First-principles data

With rev-vdW-DF2, we obtain for the formation of adsorbed hydrogen and iodine atoms from adsorbed HI on silicon-terminated hexagonal MoSi2(10-11) a I-H distance in the transition state (breaking bond) of 1.83 Å, a magnitude of the transition state's imaginary frequency (rigid slab) of 125 cm-1, a net Bader charge on the adsorbate in the transition state of -0.15 e and a zero-point correction to the forward barrier of -0.04 eV. With rev-vdW-DF2, we obtain for the reaction hfac* + HI* → Hhfac* + I* on Rh(111) (Hhfac: hexafluoroacetylacetone (enol), hfac: hexafluoroacetylacetonate) a I-H distance in the transition state (breaking bond) of 1.69 Å, a O-H distance in the transition state (forming bond) of 2.12 Å, a magnitude of the transition state's imaginary frequency (rigid slab) of 34 cm-1, a net Bader charge on the adsorbate in the transition state of -0.87 e and a zero-point correction to the forward barrier of 0.00 eV. Calculations on the reaction HI* + O* → OH* + I* on Mo(321) with rev-vdW-DF2 yield a I-H distance in the transition state (breaking bond) of 1.72 Å, a H-O distance in the transition state (forming bond) of 1.90 Å, a magnitude of the transition state's imaginary frequency (rigid slab) of 340 cm-1, a net Bader charge on the adsorbate in the transition state of -1.03 e and a zero-point correction to the forward barrier of -0.01 eV. Calculations on the surface reaction HI(ads) → H(ads) + I(ads) on N/Ti-terminated TiN(100) with rev-vdW-DF2 (remark: the saddle is mainly another motion than the bond's breaking) yield a I-H distance in the transition state (breaking bond) of 1.65 Å, a magnitude of the transition state's imaginary frequency (rigid slab) of 135 cm-1 and a net Bader charge on the adsorbate in the transition state of -0.04 e. With rev-vdW-DF2, we obtain for O* + HI* → OH* + I* on IrSi(011) (Si termination, cell axes b < a < c) a I-H distance in the transition state (breaking bond) of 1.64 Å, a H-O distance in the transition state (forming bond) of 3.63 Å, a magnitude of the transition state's imaginary frequency (rigid slab) of 119 cm-1, a net Bader charge on the adsorbate in the transition state of -1.16 e and a zero-point correction to the forward barrier of -0.01 eV. Calculations on the surface reaction HI_ads + Cl_ads → HCl_ads + I_ads on Co(0001) with rev-vdW-DF2 yield a I-H distance in the transition state (breaking bond) of 1.78 Å, a H-Cl distance in the transition state (forming bond) of 1.88 Å, a magnitude of the transition state's imaginary frequency (rigid slab) of 58 cm-1, a net Bader charge on the adsorbate in the transition state of -0.41 e and a zero-point correction to the forward barrier of -0.03 eV. With rev-vdW-DF2, we obtain for HI* + O* → OH* + I* over Ru(0001) at an O precoverage of 11.8 per nm² (1.02 nm² cell) a I-H distance in the transition state (breaking bond) of 1.71 Å, a H-O distance in the transition state (forming bond) of 1.57 Å, a magnitude of the transition state's imaginary frequency (rigid slab) of 114 cm-1, a net Bader charge on the adsorbate in the transition state of -0.58 e and a zero-point correction to the forward barrier of -0.04 eV. Calculations on HI(ads) + O(ads) → OH(ads) + I(ads) on Si-terminated tetragonal WSi2(112) with rev-vdW-DF2 (remark: the surface itself rearranges) yield a I-H distance in the transition state (breaking bond) of 1.75 Å, a H-O distance in the transition state (forming bond) of 1.50 Å, a magnitude of the transition state's imaginary frequency (rigid slab) of 74 cm-1, a net Bader charge on the adsorbate in the transition state of -1.58 e and a zero-point correction to the forward barrier of -0.01 eV. With rev-vdW-DF2, we obtain for HI* dissociation to H* and I* on the Al-terminated Al3Ti(110) surface (remark: the saddle has no imaginary mode on a rigid slab) a I-H distance in the transition state (breaking bond) of 1.74 Å, a net Bader charge on the adsorbate in the transition state of -0.22 e and a zero-point correction to the forward barrier of -0.04 eV. Calculations on the reaction HI* + O* → OH* + I* on Ni/Si-terminated NiSi(010) (axes b < a < c) with rev-vdW-DF2 yield a I-H distance in the transition state (breaking bond) of 1.81 Å, a H-O distance in the transition state (forming bond) of 1.46 Å, a magnitude of the transition state's imaginary frequency (rigid slab) of 680 cm-1, a net Bader charge on the adsorbate in the transition state of -1.42 e and a zero-point correction to the forward barrier of -0.04 eV. With rev-vdW-DF2, we obtain for the reaction HI* → H* + I* on Al-terminated θ-CuAl2(001) precovered with 13.7 O per nm² (1.46 nm² cell) (remark: the layer has a lower arrangement that the search missed; the barrier may be far too high, as the path may not begin at the reactant's lowest pose; the saddle has no imaginary mode on a rigid slab; the surface itself rearranges; counts from the reactant's rearranged layer; the top may be too high, as its layer is in a higher form than the reactant's; may include a further rebuilding of the surface; the saddle is mainly another motion than the bond's breaking) a I-H distance in the transition state (breaking bond) of 1.72 Å, a net Bader charge on the adsorbate in the transition state of -0.18 e and a zero-point correction to the forward barrier of -0.03 eV.